amorphous SiO$_2$ terminated by -OSi(CH₃)₃ at 2.1 nm⁻² and -OH at 2.1 nm⁻², etch step (*O)3Si(OSi(CH3)3) + HF(g) + NH3(g) → (*O)2SiF(OSi(CH3)3) + *OH + NH3(g) (HF breaking the Si-O back bond, with NH3 as the proton's relay), Si site with initial Si-O bond lengths of 1.59, 1.61, 1.65 and 1.65 Å, cleavage of the 1.61 Å bond, 1.45 nm² surface cell
functional: HSE06-D3(BJ)//r2SCAN+rVV10 with a CCSD(T) cluster correction
remark: r2SCAN+rVV10 missed its lab check on barriers; one patch of a glass that a learned potential made; one site of one small amorphous model
activation barrier (from the adsorbed state): 0.91 eV
transition-state energy (relative to the separated reactants): -0.33 eV
reverse barrier (from the adsorbed products): 0.31 eV

gaseous Cu(acac)(PF3), name: (acetylacetonato)(trifluorophosphine)copper
functional: binary-encounter-Bethe (BEB) theory on G0W0 levels//ωB97X-D3(BJ)
remark: not checked against measurements
total electron-impact ionization cross section at 70 eV: 24.2 Å²
total electron-impact ionization cross section at 100 eV: 24.9 Å²
total electron-impact ionization cross section at 200 eV: 21.8 Å²
total electron-impact ionization cross section at 500 eV: 14.0 Å²
total electron-impact ionization cross section at 1000 eV: 8.88 Å²

Si3H8 adsorbed on Si-terminated CoSi2(111) precovered with 2.7 Me-amd per nm², 1.49 nm² cell, Me-amd: N,N'-dimethylacetamidinate
functional: r2SCAN+rVV10//rev-vdW-DF2
remark: the same calculation in rev-vdW-DF2 missed its lab check on clean surfaces; the layer has a lower arrangement that the search missed
adsorption energy (negative if bound): -0.51 eV

amorphous Ga-Zn oxide (Ga:Zn = 2:1), O atom (neighbours Ga at 1.79 Å (which has 4 O), Zn at 1.89 Å (4 O), Zn at 1.98 Å (4 O)), defect-free, quenched sample 7, 1 eV broadening, energy scale calibrated to ZnO's measured peak
functional: LAK with a full core hole on r2SCAN geometries
remark: not checked against measurements; a learned potential made the glass
peak cross-section of the O K-edge absorption (1st of 3 peaks): 0.90 Mb
peak cross-section of the O K-edge absorption (2nd of 3 peaks): 0.99 Mb
peak cross-section of the O K-edge absorption (3rd of 3 peaks): 0.41 Mb

reaction Hf(N(CH3)2)2(NH3)(Cp)* → Hf(N(CH3)2)2(Cp)* + NH3* on Hf/N-terminated HfN(100)
functional: rev-vdW-DF2
remark: this method puts whole depositions too far uphill
reaction energy (each species adsorbed separately): -0.87 eV

diffusion of B along a Σ9 (114)[1$\bar{1}$0] symmetrical tilt grain boundary in body-centred cubic W
functional: PBEsol
remark: the same calculation in r2SCAN missed its lab check
segregation energy from its most stable site in bulk W (negative if bound): -4.15 eV

step NbF$_5$* + Si* → NbF$_4$* + SiF* on Si-terminated NbSi$_2$(10$\bar{1}$2) at a pre-existing Si coverage of 13.7 per nm², 1.53 nm² of surface per periodic cell
functional: r2SCAN+rVV10//rev-vdW-DF2
remark: the same calculation in rev-vdW-DF2 missed its lab check on clean surfaces' barriers; the layer has a lower arrangement that the search missed; the surface itself rearranges
energy of the transition state less that on the clean surface, both relative to the gas: 0.00 eV

(110) facet of CuI, reaction Cu* + I* + PMe3(g) → Cu vacancy + CuI(PMe3)(g) at a top Cu atom (originally bonded to 3 I), simulation cell with a 1.52 nm² cross-section parallel to the surface
functional: RPBE//r2SCAN+rVV10
remark: not checked against measurements; includes a rearrangement of the surface; the vacancy's form may be peculiar to r2SCAN+rVV10
overall reaction energy per atom removed: -0.18 eV

Bi_1 on Al(100)
functional: PBEsol
remark: the same calculation in r2SCAN+rVV10 missed its lab check on barriers
hopping diffusion barrier in the easiest direction: 0.606 eV

monoclinic P21/c Hf$_{0.5}$Zr$_{0.5}$O$_2$ with 6.25% cation-site Li doping and 4.69% of O sites vacant for charge compensation, σ = 0, single SQS configuration, Hf$_{15}$Zr$_{15}$Li$_2$O$_{61}$
functional: HSE06
remark: not checked against measurements
computed band gap (counting any defect levels): 5.4 eV

Mg_1 on Nb(110)
functional: transition-state theory on PBEsol with r2SCAN+rVV10's prefactor
remark: the same calculation in r2SCAN+rVV10 missed its lab check on barriers; only a scale, as the barrier is under 3 kT
rate per path of hopping in the easiest direction (100 °C): 8.3e+10 s⁻¹
rate per path of hopping in the easiest direction (250 °C): 1.9e+11 s⁻¹
rate per path of hopping in the easiest direction (400 °C): 3.1e+11 s⁻¹

(0001) surface of β-Si$_3$N$_4$ bearing 6.0 NH$_2$ and 6.0 NH per square nanometer, band of the antisymmetric C-H stretch of CH3 bonded to N (the lower in wavenumber of 2 such; 2 modes per cell) at the reacting site before the step N-Hf(NH2)(NEtMe)2* + NH3 → N-Hf(NH2)2(NEtMe)* + HNEtMe (earlier: Hf(NEtMe)4 binds at N-H and loses NEtMe as HNEtMe, then NH3 replaces the grafted group's NEtMe with NH2, releasing HNEtMe), cell covering 1.5 square nanometres
functional: PBEsol
mean length of the stretching bonds: 1.114 Å

a-In-Ga-O (cation ratio In:Ga = 3:1), O atom (bonded to 3 In and 1 Ga at 1.86 to 2.40 Å), non-defective cell, melt-quench realization 7
functional: HSE06 on r2SCAN geometries
remark: such values missed their lab check; a learned potential made the glass
quadrupole coupling C_Q of ¹⁷O: -3.07 MHz

a-In-Zn-O (cation ratio In:Zn = 2:1), Zn atom (bonded to 4 O at 1.91 to 2.18 Å), non-defective cell, melt-quench realization 5
functional: HSE06 on r2SCAN geometries
remark: such values missed their lab check; a learned potential made the glass
quadrupole coupling C_Q of ⁶⁷Zn: 28.5 MHz

surface dissociation step N$_2$H$_4$(ad) → 2 NH$_2$(ad) on platinum(111)
functional: optB88-vdW//rev-vdW-DF2
remark: the same calculation in rev-vdW-DF2 missed its lab check; only an estimate, as no saddle converged
activation barrier from the adsorbed reactant: 0.59 eV
energy of the transition state relative to the gas-phase reactant: -0.93 eV

gaseous HfF2Cl, name: chlorodifluorohafnium
functional: binary-encounter-Bethe (BEB) theory on G0W0 levels//ωB97X-D3(BJ)
remark: not checked against measurements
peak total electron-impact ionization cross section: 9.75 Å²
electron energy at the peak of the ionization cross section: 84 eV

F-terminated m-ZrO$_2$($\bar{1}$11) (18.0 F nm⁻²), reaction Zr* + 4 F* + Hdmae(g) → Zr vacancy + ZrF3(dmae)(g) + HF(g) (dmae = 2-dimethylaminoethoxide) at a top Zr atom (originally bonded to 6 F; already out on the surface, 6.4 Å from its lattice site), for a reconstructed variant of the surface, lateral cell area 1.33 nm²
functional: HSE06-D3(BJ)//r2SCAN+rVV10
remark: r2SCAN+rVV10 missed its lab check on which materials etch; the surface has many rebuilt forms, and lower ones may exist; the surface is metastable, as it has a lower form
overall reaction energy per atom removed: 2.21 eV

O vacancy with 2 added H atoms near the monoclinic HfO$_2$(001)/amorphous SiO$_2$ interface, 5.9 Å from interface 1 in m-HfO$_2$
functional: HISS
remark: one site in one model; a metastable level in HSE06; the passivant doesn't stay bonded at the defect; the same calculation in HSE06 missed its lab check
transition level above valence band of monoclinic HfO2 (+4/+3): 3.95 eV

a-Ga-Zn-O (cation ratio Ga:Zn = 5:1), Ga atom (bonded to 4 O at 1.84 to 1.90 Å) (the lower in coupling of 2 such), non-defective cell, melt-quench realization 7
functional: r2SCAN
remark: such values missed their lab check; a learned potential made the glass; the sign means little, as η is near 1
quadrupole coupling C_Q of ⁷¹Ga: 14.7 MHz
field-gradient asymmetry η: 0.93

the reaction Si2H6* → SiH3SiH2* + H* on Ru/Si-terminated CsCl-type RuSi(110) precovered with 14.4 Si per nm², 0.97 nm² cell
functional: harmonic transition-state theory on RPBE//rev-vdW-DF2
remark: the reactant is unbound in this method, so this means little
log10 of the forward rate constant in s⁻¹ (200 °C): 3.7
log10 of the forward rate constant in s⁻¹ (300 °C): 5.1
log10 of the forward rate constant in s⁻¹ (400 °C): 6.1

GeH$_2$(OH)-GeH$_3$ germanium cluster model with its Ge-Ge bond oxidized by H$_2$O$_2$ and F⁻ in aqueous solution, one-step oxidation mechanism, with 3 additional explicit waters, etchant as a preformed complex at 1 M
functional: r2SCAN-D4/SMD//B3LYP-D4
remark: this method missed its lab check; the change with temperature is unreliable; ωB97M-V's barriers for Ge and SiGe are far above those from measured etch rates
log10 of the Eyring rate per bond in s⁻¹ (80 °C, 1 mol/L of preassociated etchant): -1.6

amorphous InGaZnO$_4$ surface carrying 6.9 × 10¹⁴ OH/cm², band of the Ga-O stretch of OH bonded to Ga (2 modes per cell) at the reacting site after the step O-GaMe2* + H2O → O-GaMe(OH)* + CH4 (earlier: GaMe3 binds at O-H and loses Me as CH4), cell covering 1.2 square nanometres
functional: r2SCAN+rVV10
remark: such values missed their lab check in r2SCAN+rVV10; one small patch, and a learned potential made the glass; the product may have lower forms
harmonic wavenumber (intensity-weighted mean): 628 cm-1
harmonic wavenumber with D in place of H: 606 cm-1

CH3CHCH2NCH3 adsorbed on Al/Cu-terminated θ-CuAl2(101)
functional: optB88-vdW//rev-vdW-DF2
remark: the same calculation in rev-vdW-DF2 missed its lab check; the surface itself rearranges
formation energy (against CH4(g), NH3(g) and H2(g)): 2.62 eV

a-In-Ga-O (cation ratio In:Ga = 1:2), Ga atom (with a share of the trapped electrons; neighbours O at 1.90, 1.91 and 1.92 Å; nearest metal In at 2.68 Å; 2.62 Å from the defect) at an O vacancy holding one H (charge -1; as H on metal; the missing O was bonded to 3 Ga; nearest metals Ga at 2.0 Å, Ga at 2.0 Å, Ga at 2.6 Å, In at 3.2 Å and Ga at 3.3 Å)
functional: HSE06 on r2SCAN geometries
remark: such values missed their lab check; a learned potential made the glass; metals trap two of the electrons, and in HSE06 such forms are almost never as stable as charge +1
quadrupole coupling C_Q of ⁷¹Ga: -12.5 MHz
field-gradient asymmetry η: 0.31